With N12, we obtain for a neutral V$_{\mathrm{Mn}}$ center in CsMnBr$_{3}$ (P6$_{3}$/mmc, hexagonal) (30-atom supercell) (remark: not the ground state) a total spin moment per cell of 23 μB and a largest atomic spin magnetic moment of 4.311 μB.

Calculations on a Mo$_{\mathrm{Sb}}$ center (5-fold site) in orthorhombic Sb$_{2}$S$_{3}$ (1/16 substitution) with LDA+U yield a total spin moment per cell of 3 μB and a largest atomic spin magnetic moment of 2.057 μB.